DFT results

Hf₂CrN₃ (I4/mmm), (001) slab, slab thickness = 6.6 Å; GGA-PBEsol; total magnetic moment per atom: 0.43 μ_B/atom
MnFeCo6Ga4 (I4/mmm); GGA-PBEsol; total magnetic moment per atom: 0.79 μ_B/atom